| Compound | System | Functional | Remark | Result |
|---|---|---|---|---|
| bare, unpassivated (110) RuAl | C atom (bonded to H, N and 2 C; one of 2 alike) of intact adsorbed SiH3(NiPr2), coverage 1.00 per nm² | PBEsol ΔSCF on r²SCAN+rVV10 geometries | its lab check passed, but had no case like this; at best metastable, as a reacted form is lower | C 1s core-electron binding energy (CEBE) from E_F on a scale anchored to one measured line 285.89 eV |
| clean Ir(111) | C atom (bonded to 2 H, C and S) of intact adsorbed BuSH, coverage 0.98 per nm² | r²SCAN ΔSCF on r²SCAN+rVV10 geometries | its lab check passed, but had no case like this | C 1s core-electron binding energy (CEBE) from E_F on a scale anchored to one measured line 284.81 eV |
| clean Mo(110) | C atom (bonded to H and 2 C, and to Mo of the surface; C-C 1.43 to 1.45 Å, C-surface Mo 2.58 Å; one of 2 alike) of intact adsorbed benzotriazole, coverage 0.89 per nm² | r²SCAN ΔSCF on r²SCAN+rVV10 geometries | its lab check passed, but had no case like this | C 1s core-electron binding energy (CEBE) from E_F on a scale anchored to one measured line 284.64 eV |
| amorphous Si3N4 (NH2: 4.3 nm⁻², NH: 4.3 nm⁻²) | C atom (in C6MoO6; bonded to O and Mo, and to N of the surface) of reacted Mo(CO)6 (turned into C6H2MoNO6 (with NH2 from the slab, on Si)), coverage 0.86 per nm² | PBEsol ΔSCF on r²SCAN+rVV10 geometries | its lab check passed, but had no case like this; one small patch, and a learned potential made the glass; the surface is metastable, as it has a lower form; other products may be lower; less sure, as electrons probably drifted into a level that the hole pulls down | C 1s XPS binding energy referred to the vacuum level of the surface before adsorption and calibrated to a single measured peak 291.01 eV |
| pristine CoSi2(111) terminated by a complete Si–Co–Si triple layer | C atom (in C3H5O; bonded to 2 H and 2 C) of reacted EtCOOH (split into C3H5O (on Co and Si) and OH (on Si)), coverage 0.91 per nm² | RPBE ΔSCF on r²SCAN+rVV10 geometries | its lab check passed, but had no case like this; other products may be lower | C 1s core-electron binding energy (CEBE) from E_F on a scale anchored to one measured line 284.41 eV |
| clean Co(0001) | C atom (in C5MoO5; bonded to O and Mo, and to Co of the surface) of reacted Mo(CO)6 (split into C5MoO5 (on Co) and CO (on Co)), coverage 1.19 per nm² | PBEsol ΔSCF on r²SCAN+rVV10 geometries | its lab check passed, but had no case like this; other products may be lower | C 1s core-electron binding energy (CEBE) from E_F on a scale anchored to one measured line 285.67 eV |
| α-cristobalite SiO2 (101) with silanol number α_OH = 4.9 nm⁻² (single silanols) | C atom (in C4H15HfN2O3Si; bonded to 3 H and N; C-N 1.45 Å) of the adsorbed product of the step Hf-O-H* + SiH(NMe2)3 → Hf-O-SiH(NMe2)2* + HNMe2 (earlier: HfCl4 binds at O-H and loses Cl as HCl, then H2O replaces the grafted group's Cl with OH, releasing HCl (three times)), coverage 0.61 per nm² | HSE06 ΔSCF on r²SCAN+rVV10 geometries | its lab check passed, but had no case like this; the product may have lower forms | C 1s XPS binding energy referred to the vacuum level of the surface before adsorption and calibrated to a single measured peak 291.02 eV |
| non-crystalline Al2O3 carrying 7.2 OH per nm² of surface | C atom (bonded to 2 H, C and S) of intact adsorbed EtSH, coverage 0.90 per nm² | HSE06 ΔSCF on r²SCAN+rVV10 geometries | its lab check passed, but had no case like this; one small patch, and a learned potential made the glass; the surface is metastable, as it has a lower form | C 1s XPS binding energy referred to the vacuum level of the surface before adsorption and calibrated to a single measured peak 291.33 eV |
| hydroxylated monoclinic HfO2(-111) surface (2.3 terminal OH/nm², 2.3 bridging OH/nm²) | C atom (bonded to N and 3 C; one of 2 alike) of intact adsorbed SiH2(NHtBu)2, coverage 0.76 per nm² | HSE06 ΔSCF on r²SCAN+rVV10 geometries | its lab check passed, but had no case like this | C 1s XPS binding energy referred to the vacuum level of the surface before adsorption and calibrated to a single measured peak 290.81 eV |
| bare (010) surface of NiSi (space group Pnma, b < a and b < c) | C atom (bonded to 3 H and Al, and to Ni of the surface; C-Al 2.08 Å, C-surface Ni 2.20 Å) of intact adsorbed AlMe3, coverage 0.89 per nm² | PBEsol ΔSCF on r²SCAN+rVV10 geometries | its lab check passed, but had no case like this; the thin slab distorts; the surface is metastable, as it has a lower form; at best metastable, as a reacted form is lower | C 1s core-electron binding energy (CEBE) from E_F on a scale anchored to one measured line 283.68 eV |
| bare Si(100), with buckled dimers (p(2×2)) | C atom (in C2H5; bonded to 3 H and C) of reacted AlEt3 (split into C4H10Al (on Si) and C2H5 (on Si)), coverage 0.85 per nm² | PBEsol ΔSCF on r²SCAN+rVV10 geometries | its lab check passed, but had no case like this; other products may be lower | C 1s XPS binding energy referred to the vacuum level of the surface before adsorption and calibrated to a single measured peak 289.51 eV |
| gaseous (tert-butyl)phosphine (PH2(tBu)) | C atom (bonded to 3 H and C; one of 3 alike), isolated molecule | r²SCAN ΔSCF on r²SCAN+rVV10 geometries | - | C 1s XPS binding energy on the vacuum scale with single-line experimental calibration 290.52 eV; C 1s XPS peak shift in binding energy, referenced to C with 4 bonded H neighbours in CH4 vapour -0.32 eV; initial-state contribution to the C 1s core-level shift relative to C bonded to 4 H in gas-phase CH4 0.45 eV; final-state relaxation contribution to the C 1s chemical shift from carbon bonded to 4 hydrogen atoms in the free CH4 molecule -0.77 eV |